Calculated properties

Task: estimate the DFT (PBE) result for AuAgSn2 [P-3m1].
Answer: average DOS within approximately ±0.2 eV of the Fermi level 0.342 states/eV per atom and average Fermi velocity 10.93 10⁵ m/s

Q: What does DFT (r2SCAN) give for a (001) film of InTe (about 9 Å thick)?
A: The average DOS within approximately ±0.2 eV of the Fermi level is 0.407 states/eV per atom.

Q: What does DFT (PBEsol) give for the hcp copper(0001) surface (t_film = 12.5 Å)?
A: The average DOS within approximately ±0.2 eV of the Fermi level is 0.332 states/eV per atom.

Q: What does DFT (r2SCAN) give for a (11-20) slab of tantalum tungsten nitride TaWN2 [No. 156] (t_film = 4.5 Å)?
A: The average DOS within approximately ±0.2 eV of the Fermi level is 0.320 states/eV per atom.

Task: estimate the WC result for niobium disulfide [No. 194].
Answer: average DOS within approximately ±0.2 eV of the Fermi level 0.849 states/eV per atom

Task: estimate the DFT (PBEsol) result for a 2D form of niobium diselenide [No. 194] (thickness of 2 layers).
Answer: average DOS within approximately ±0.2 eV of the Fermi level 0.886 states/eV per atom

Task: estimate the DFT (PBE) result for the intermetallic Co2Ag2Al3(010) surface [No. 8] (t_film = 7.1 Å).
Answer: average DOS within approximately ±0.2 eV of the Fermi level 1.048 states/eV per atom

Q: What does DFT (PBE) give for the FeB-type hafnium monosilicide(010) surface (t_film = 5.6 Å)?
A: The average DOS within approximately ±0.2 eV of the Fermi level is 0.361 states/eV per atom.

Task: estimate the DFT (PBE) result for the (001) surface of Co [Fd-3m] (7.5 Å film).
Answer: average DOS within approximately ±0.2 eV of the Fermi level 1.170 states/eV per atom, degree of spin polarisation around EF -75.11 % and highest spin magnetic moment among all atomic sites 1.870 Bohr magnetons

Q: What does DFT (PBEsol) give for a (010) slab of strontium zinc silicide SrZn2Si2 [No. 44] (t_film = 4.4 Å) (remark: doubtful)?
A: The average DOS within approximately ±0.2 eV of the Fermi level is 0.563 states/eV per atom.

Task: estimate the LDA (VWN) result for arsenolamprite (arsenic).
Answer: average DOS within approximately ±0.2 eV of the Fermi level 0.086 states/eV per atom

Task: estimate the DFT-LDA result for the FeBC(10-10) surface [No. 186] (t_film = 9.4 Å).
Answer: average DOS within approximately ±0.2 eV of the Fermi level 0.632 states/eV per atom, degree of spin polarisation around EF -47.02 % and highest spin magnetic moment among all atomic sites 2.433 Bohr magnetons